cubic GeV₄Se₄S₄ (space group F-43m, no. 216) | DFT (r2SCAN) | Ge 4s PDOS at E_F (states/eV/Ge atom) 0.23 | Ge 4p PDOS at E_F (states/eV/Ge atom) 0.13 | V 3d PDOS at E_F (states/eV/V atom) 0.88 | Se 4p PDOS at E_F (states/eV/Se atom) 0.14 | S 3p PDOS at E_F (states/eV/S atom) 0.11
monoclinic PuMoF₆ (space group C2/m, no. 12) | r2SCAN+U shifted to the HSE06 gap | photon energy at which the direct absorption coefficient reaches 1 μm⁻¹ 3.70 eV | calculated absorption edge offset above E_g 0.44 eV | photon energy at which the direct absorption coefficient reaches 10 μm⁻¹ 5.34 eV | absorption coefficient at 589 nm from direct transitions 0.00 per μm | ideal PCE at 0.5 μm absorber thickness (direct transitions only) 0.6 %
monoclinic TlAgPuCl₅ (space group C2/c, no. 15) | r2SCAN+rVV10 | magnetisation μ_0M 0.25 T
L12 TaRh3 (space group Pm-3m) | DFT (r2SCAN) | shortest Ta–Rh bond length 2.73 Å